LDA gives the (1 1 0) surface plane of Y2CaSe4 (space group No. 74) (8.7 Å film) an electron affinity (EA) of 3.91 eV. mBEEF gives the (1 0 0) surface plane of layered perovskite TiLaNaO4 (9.4 Å film) an electron affinity (EA) of 2.19 eV.